First-principles data

alpha-Ge, titanium at an interstitial site, at the measured lattice, charge +2, spin 1, about C3v symmetry, nucleus: Ge with 4 Ge at 2.44 to 2.52 Å and 1 Ti at 2.92 Å, 2.92 Å from the atom with the most spin, mean of 3 alike | DD-PBE0 on HSE06 geometries (remark: the isotropic part lacks core polarization) | isotropic ⁷³Ge hyperfine coupling a -0.70 MHz | axial ⁷³Ge hyperfine coupling b (A∥ = a + 2b) -2.07 MHz
O interstitial in 5:1:6 (In:Ga:Zn) amorphous In-Ga-Zn oxide, site stable as a peroxide at charge 0, O coordinated by Zn (1.97 Å) and Zn (1.99 Å), its partner O by In (2.15 Å) and In (2.24 Å) | r2SCAN (remark: a learned potential made the glass; not checked against measurements, and a related check on crystals missed; the RPA puts such levels lower in energy; one site in one model; includes a lasting rearrangement of the glass) | transition level below conduction band (0/-2) 0.47 eV
gaseous TeH(NMe2), name: (dimethylamido)hydridotellurium | CCSD(T)//ωB97X-D3(BJ) (remark: not checked against measurements; the ion is at best metastable) | adiabatic ionization energy 7.55 eV
(101) surface of α-cristobalite SiO2 with 4.9 OCH3 groups per nm², band of the O-C stretch of CH3 bonded to O (mixed with the Si-O stretch of O bonded to C and Si; 8 modes per cell), 1.6 nm² surface cell | PBEsol (remark: not checked against measurements; rough, from few k-points) | infrared intensity (per cell, summed over both in-plane directions) 210 km/mol
an adlayer of atomic Ni on Al-terminated NiAl(100), 1.0 nm² cell | r2SCAN+rVV10//rev-vdW-DF2 (remark: not checked against measurements; lies above a mixture of thinner and denser layers in rev-vdW-DF2; may include the slab's own magnetism) | mean formation energy per adsorbate (14.1 per nm², against Ni(s)) -0.08 eV | mean formation energy per adsorbate (16.1 per nm², against Ni(s)) -0.02 eV
iridium silicide (IrSi) [Pnma], silver atom occupying an iridium lattice site, rich limits from the elemental reference phases or the onset of spontaneous vacancy formation, neglecting secondary compound phases | r2SCAN (remark: not checked against measurements) | solution energy (Ir-rich, Ag from bulk Ag) 1.55 eV | solution energy (Si-rich, Ag from bulk Ag) 0.09 eV
oxidation of the Ge–Si bond in the SiGe cluster model Ge(SiH3)2(OH)-SiH3 by H2O2 in aqueous solution, pathway other than the lowest located, oxidation via two or more elementary steps, 3 additional waters treated explicitly, 1 molar etchant | LC-ωPBE-D3(BJ)/SMD//B3LYP-D4 (remark: this method missed its lab check; rough, as a constrained structure stands in for a saddle; ωB97M-V's barriers for Ge and SiGe are far above those from measured etch rates) | Gibbs energy barrier at 25 °C (largest rise from the reactants or any minimum reached first) 119.3 kJ/mol
bare cubic TaN(100), distorted, Cl atom (in ClMoO2; bonded to Mo) of the adsorbed product of the step MoO2Cl2 → MoO2Cl* + Cl*, coverage 0.65 per nm² | RPBE ΔSCF on r2SCAN+rVV10 geometries (remark: not checked against measurements; the thin slab distorts; the surface is metastable, as it has a lower form; the program warned about the relaxation's electronic state; the slab is probably too thin, so it may be 0.4 eV off; the product may have lower forms) | core-level Cl 2p3/2 binding-energy shift (relative to Cl bonded to Mo in gaseous MoO2Cl2, after adding the adsorbate-free surface's work function) -5.02 eV
Ru [P63/mmc], solute Mn on the (0001) surface, unreconstructed vicinal (01-19) surface, close-packed A-type step (square microfacet), alternating A and B steps, average terrace width 10.5 Å, one Mn per 8.1 Å of step length | r2SCAN+rVV10 on rescaled PBEsol geometries (remark: this method missed its lab check; a single point with large forces left, so relaxing it would change the energy; the sites may be in unlike magnetic states; this functional magnetizes the slab) | binding energy to the step (from its best terrace site to its best step site, positive if it gathers at steps) 0.31 eV | change in the step energy per length (on moving the Mn from the terrace to the step) -38 meV/Å | log10 of the ratio of its best step site's occupancy to its best terrace site's (dilute Boltzmann estimate at 25 °C) 5.2 | log10 of the ratio of its best step site's occupancy to its best terrace site's (dilute Boltzmann estimate at 200 °C) 3.3 | log10 of the ratio of its best step site's occupancy to its best terrace site's (dilute Boltzmann estimate at 400 °C) 2.3
N vacancy with added H near the Si2N2O/Si(001) interface, at a depth of 0.2 Å in the Si from interface 1 | r2SCAN (remark: one site in one model; the defect moves or rebonds away from this site; includes a wider rearrangement of the stack; not checked against measurements) | passivation reaction energy (negative if exothermic) exchanging atoms with H2 molecules (Fermi level at mid-gap of Si) -0.86 eV
fluorinated monoclinic HfO2(001) carrying 7.6 μ-F per nm², after 7.6 HF per nm² have adsorbed, removal of one surface atom as HfF4(g), 1.05 nm² supercell | r2SCAN+rVV10 (remark: not checked against measurements; a rebuilt layer, which a real surface needn't reach; an upper bound; the starting surface has a lower form) | removal energy (at the easiest site found, with any ligands taken from the surface) 4.92 eV
bare Cu(110), ordered monolayer of the thiol C18H38S (R-SH → RS* + ½ H2, R = octadecyl), 4.46 molecules per nm², 2 per cell | rev-vdW-DF2 (remark: this kind of calculation missed its lab check; without the metal adatoms that real thiolates bind) | monolayer thickness (from the uncoated surface's top atom to the molecules', not counting H) 18.9 Å